Simulation summary

Ca3BiTe4 [I4/mmm, #139]
functional: r2SCAN+rVV10
mean Ca Bader volume: 15.1 Å³
mean Bi Bader volume: 29.5 Å³
mean Te Bader volume: 46.7 Å³

Ru2PdGa3 [P4/mmm]
functional: r2SCAN meta-GGA
absorption cross section per unit volume of a small sphere in water from 400 to 700 nm: 15 μm²/μm³
absorption cross section per unit volume of a small sphere in water from 700 to 1350 nm: 9.6 μm²/μm³

Sr7Mn4O15 [P21/c, #14]
functional: r2SCAN+U
effective electron mass in the c direction: 2.8 m_e
electron effective mass along the b axis: 8.2 m_e

CsHgRhCl6 [P312]
functional: r2SCAN+rVV10
m*_DOS (electrons): 11 m_e
effective DOS Nc (T = 300 K): 8.7e+20 cm^-3
energy difference between the first and second conduction bands: 0.01 eV
effective mass of a hole (m*h): 9.0 m_e
hole DOS mass mdh: 18 m_e
valence-band effective DOS at 300 K: 1.8e+21 cm^-3